First-principles data

With PBE0-D3(BJ), we obtain for the gas-phase reaction Co(acac)(C4H6) → Co(C4H6) + acac (C4H6: butadiene, acac: acetylacetonato) (remark: a ground state's spin is unsure) a minimum Co-O distance to the leaving ligand in the reactant of 1.887 Å, an upper end of the range of Co–O distances to the leaving ligand in the optimized reactant structure of 1.982 Å, a total Wiberg-Mayer bond index to the leaving ligand of 0.60, a net charge on the dissociating ligand in the undissociated reactant from Bader analysis of -0.72 e and an electronic dissociation energy with fragments kept at their geometries in the reactant of 502 kJ/mol.